We ran r²SCAN+rVV10 on GaAlS3 (gallium aluminum sulfide) (Cmc21) and found that its volume per atom is 19.6 A^3/atom.
We ran r²SCAN+rVV10 on the (20-21) surface of Zr2S (P63/mmc) and found that its surface energy σ is 1.96 J/m².